crystal & symmetry & system & functional & result & expt. \\
\hline
Ta2NbSi6 & C222 & Zr substituting for Nb, 1 in 4 & PBE & a-axis lattice constant 4.825 Å; unit cell dimension b 8.345 Å; lattice parameter c 6.626 Å; mean dopant-site bond length (CN = 10) 2.748 Å; relative change in mean atomic volume 0.956 % & - \\
S2SeTi3 & P-6m2 & substitutional Mn impurity at the Ti site (MnTi) (next to 3 S and 3 Se), 1 of 12 replaced & PBE & a-axis lattice constant 3.322 Å; lattice parameter c 9.844 Å; mean dopant-site bond length (CN = 6) 2.560 Å; relative change in mean atomic volume 0.206 % & - \\
AgAl2Co & P4/mmm & - & PBEsol & a-axis lattice constant 2.854 Å; lattice parameter c 6.687 Å; ρ 6.731 g/cm^3; mean NN distance 2.540 Å; shortest interatomic distance d_min 2.450 Å & - \\
A15 trichromium silicide & - & - & PBE & a-axis lattice constant 4.513 Å & a = 4.55 Å (Cr3Si type (A15)) \\